{"compound": "Si (silicon)", "system": "Sn_Si-Co_i associate, charge +1, spin 1, about C2v symmetry, nucleus: Si with 4 Si at 2.35 to 2.39 Å and 1 Co at 2.40 Å, 2.4 Å from the atom with the most spin, mean of 2 alike", "method": "HSE06", "remark": "the isotropic part lacks core polarization", "²⁹Si Fermi contact term [MHz]": -5.76, "anisotropic ²⁹Si hyperfine constant b (A∥ = a + 2b) [MHz]": 1.14}
{"compound": "4H-silicon carbide", "system": "N_C-S_C associate, 4H polytype, charge 0, spin 1/2, on the hexagonal site of C and the quasi-cubic site of C, about Cs symmetry, nucleus: Si with 3 C at 1.84 Å and 1 S at 2.33 Å, with the most spin", "method": "r2SCAN on HSE06 geometries", "remark": "probably depends on the cell's size; the isotropic part lacks core polarization", "²⁹Si Fermi contact term [MHz]": -70.8, "anisotropic ²⁹Si hyperfine constant b (A∥ = a + 2b) [MHz]": -27.4}
{"compound": "sinoite (disilicon dinitride oxide)", "system": "C_N-C_N associate, charge -1, spin 1/2, about C1 symmetry, nucleus: Si with 1 O at 1.64 Å, 2 N at 1.72 to 1.73 Å and 1 C at 1.79 Å, 1.79 Å from the atom with the most spin", "method": "DD-PBE0 on HSE06 geometries", "remark": "the isotropic part lacks core polarization", "²⁹Si Fermi contact term [MHz]": 34.6, "anisotropic ²⁹Si hyperfine constant b (A∥ = a + 2b) [MHz]": -1.51}
{"compound": "β-Si3N4", "space_group": "P63/m", "system": "Tc on Si's site, charge +2, spin 1/2, about Cs symmetry, nucleus: Si with 4 N at 1.71 to 1.79 Å, 3.16 Å from the atom with the most spin", "method": "r2SCAN on HSE06 geometries", "remark": "the isotropic part lacks core polarization", "²⁹Si Fermi contact term [MHz]": -12.3, "anisotropic ²⁹Si hyperfine constant b (A∥ = a + 2b) [MHz]": -1.75}
{"compound": "zinc-blende SiGe", "space_group": "F-43m", "system": "F_i-O_i associate, an ordered alloy, charge 0, spin 1/2, about Cs symmetry, nucleus: Si with 1 O at 1.62 Å, 1 F at 1.69 Å and 2 Ge at 2.37 Å, 2.85 Å from the atom with the most spin", "method": "HSE06", "remark": "this charge is never the stable one; sensitive to the k-mesh; the isotropic part lacks core polarization", "²⁹Si Fermi contact term [MHz]": 11.9, "anisotropic ²⁹Si hyperfine constant b (A∥ = a + 2b) [MHz]": -5.22}
{"compound": "zircon-type hafnium silicate", "system": "Si_Hf-Ti_Hf associate, charge -1, spin 1/2, about Cs symmetry, nucleus: Si with 5 O at 1.69 to 1.94 Å and 1 Si at 2.55 Å, part of the defect, 3.31 Å from the atom with the most spin", "method": "PBEsol on HSE06 geometries", "remark": "the isotropic part lacks core polarization", "²⁹Si Fermi contact term [MHz]": -3.39, "anisotropic ²⁹Si hyperfine constant b (A∥ = a + 2b) [MHz]": -1.02}
{"compound": "α-quartz silica", "system": "Mg_Si-Li_i associate, charge 0, spin 1/2, about C1 symmetry, nucleus: Si with 4 O at 1.60 to 1.63 Å, 3.73 Å from the atom with the most spin", "method": "DD-PBE0 on HSE06 geometries", "remark": "the isotropic part lacks core polarization", "²⁹Si Fermi contact term [MHz]": 1.41, "anisotropic ²⁹Si hyperfine constant b (A∥ = a + 2b) [MHz]": -0.32}
{"compound": "corundum (alumina)", "system": "N_O-Si_Al associate, charge -1, spin 1/2, about C1 symmetry, nucleus: Si with 1 N at 1.68 Å and 2 O at 1.76 to 1.77 Å, part of the defect and with the most spin", "method": "HSE06", "remark": "this charge is never the stable one; the isotropic part lacks core polarization", "²⁹Si Fermi contact term [MHz]": -2071, "anisotropic ²⁹Si hyperfine constant b (A∥ = a + 2b) [MHz]": -58.2}